Calculated properties

LAK on r2SCAN geometries gives a Ga atom (bonded to 4 O; 3.71 Å from the defect) at interstitial H (charge +1; as a hydroxyl; nearest metals Ga at 2.6 Å, In at 2.6 Å, Ga at 2.7 Å, In at 2.8 Å and In at 3.0 Å) in amorphous oxide with a metal composition of In:Ga:Zn = 2:3:1 (remark: such values missed their lab check; a learned potential made the glass) a ⁷¹Ga quadrupole coupling C_Q (eQV_zz/h) of 10.7 MHz.
r²SCAN predicts that a Ga atom (bonded to 5 O; 3.66 Å from the defect) at interstitial H (charge -1; as H on metal; nearest metals Ga at 1.6 Å, Ga at 1.9 Å, Ga at 2.8 Å, Ga at 2.9 Å and Ga at 2.9 Å) in glassy Ga₂O₃ (remark: such values missed their lab check; a learned potential made the glass; usually not the lowest form at this charge) has a ⁷¹Ga quadrupole coupling C_Q (eQV_zz/h) of -13.1 MHz and a quadrupolar asymmetry parameter ηQ of 0.41.